Calculated properties

DD-PBE0 on HSE06 geometries gives the B_Ge-V_Si associate in zinc blende Si0.5Ge0.5 (an ordered alloy, charge -1, spin 1, about C3v symmetry, nucleus: Ge with 3 Si at 2.42 Å, with the most spin, mean of 3 alike) (remark: the ground state is unsure; the isotropic part lacks core polarization) a ⁷³Ge isotropic HF parameter a of -98.8 MHz and a b(⁷³Ge) (hyperfine tensor with A∥ = a + 2b) of -6.04 MHz. PBEsol on HSE06 geometries gives interstitial Ge in diamond-cubic Ge (Fd-3m) (at the measured lattice, charge +1, spin 1/2, about Cs symmetry, nucleus: Ge with 4 Ge at 2.44 to 2.46 Å, 3.39 Å from the atom with the most spin, mean of 2 alike) (remark: this charge is never the stable one; the isotropic part lacks core polarization) a ⁷³Ge isotropic HF parameter a of -7.83 MHz and a b(⁷³Ge) (hyperfine tensor with A∥ = a + 2b) of -0.26 MHz. DD-PBE0 on HSE06 geometries predicts that the Ge_Si-H_i associate in alpha-quartz SiO2 (P3221) (charge 0, spin 1/2, about C1 symmetry, nucleus: Ge with 3 O at 1.74 to 1.80 Å, part of the defect and with the most spin) (remark: this charge is never the stable one; the isotropic part lacks core polarization) has a ⁷³Ge isotropic HF parameter a of -747 MHz and a b(⁷³Ge) (hyperfine tensor with A∥ = a + 2b) of -23.2 MHz. r2SCAN on HSE06 geometries predicts that the point defect B_Ge in alpha-quartz GeO2 (charge 0, spin 1/2, about C1 symmetry, nucleus: Ge with 4 O at 1.73 to 1.78 Å, 1.78 Å from the atom with the most spin) (remark: the isotropic part lacks core polarization) has a ⁷³Ge isotropic HF parameter a of 24.1 MHz and a b(⁷³Ge) (hyperfine tensor with A∥ = a + 2b) of 0.50 MHz.